DFT (PBEsol) run on Cr2MnZnF8 in C2/m, (100) surface, 6.8 Å film (remark: not the ground state) finished: electron work function = 3.34 eV
HSE06 hybrid DFT run on (1 0 0) In1 Zn1 Zr2 surface in I4/mmm, No. 139, film 4.3 angstroms in thickness finished: electron work function = 3.69 eV
r2SCAN meta-GGA run on Ru1 Ta1 Zr1, film, in (110) orientation,, about 11 Å thick, with rhodium in place of the outermost ruthenium finished: electron work function = 4.05 eV
HSE06 hybrid DFT run on (1 0 1) Al1 Au4 Y5 surface in P4/mmm, No. 123, film 3.5 angstroms in thickness finished: electron work function = 3.23 eV
r2SCAN+SOC run on (0 0 1) In2 Ir1 La1 surface in Cmcm, No. 63, film 12.2 angstroms in thickness finished: electron work function = 3.90 eV
r2SCAN+rVV10 run on (10-10) Al3 Hf3 Ni2 Pd1 surface in P-62m, No. 189, film 12.0 angstroms in thickness finished: electron work function = 4.09 eV
r2SCAN meta-GGA run on (11-20) Al1 Ba3 N3 surface in P63/m, No. 176, film 8.0 angstroms in thickness finished: electron work function = 2.27 eV
rev-vdW-DF2+U+SOC run on (1 0 1) B2 Fe2 Gd1 surface in I4/mmm, No. 139, film 6.7 angstroms in thickness finished: electron work function = 4.76 eV
r2SCAN+SOC run on (0 0 1) Au5 In1 Pd6 surface in Immm, No. 71, film 12.5 angstroms in thickness finished: electron work function = 5.17 eV
HSEsol run on (0 1 0) Ga1 Se2 Y3 surface in Immm, No. 71, film 8.6 angstroms in thickness finished: electron work function = 3.39 eV
r2SCAN meta-GGA run on (1 1 0) Al5 Ni3 Pt1 Ru1 surface in P4mm, No. 99, film 8.4 angstroms in thickness finished: electron work function = 4.84 eV
DFT (PBEsol) run on (1 0 0) Pd2 Si2 Y1 surface in I4/mmm, No. 139, film 12.3 angstroms in thickness finished: electron work function = 4.38 eV
BEEF-vdW run on (1 1 0) Al5 Co1 Ir4 surface in P4/mmm, No. 123, film 8.4 angstroms in thickness finished: electron work function = 5.21 eV
r2SCAN meta-GGA run on Ti4Al3, (0001) film, about 11 Å thick, with In for the outermost Al (remark: doubtful: the cells may be in different spin or electronic states, so their differences needn't come from the stated change) finished: electron work function = 4.47 eV
WC run on (11-20) Ge1 Hf1 Ni1 surface in P63mc, No. 186, film 8.1 angstroms in thickness finished: electron work function = 4.10 eV
DFT (PBEsol) run on (1 0 0) Ge2 La1 Pd1 Si1 surface in I4mm, No. 107, film 6.7 angstroms in thickness finished: electron work function = 4.01 eV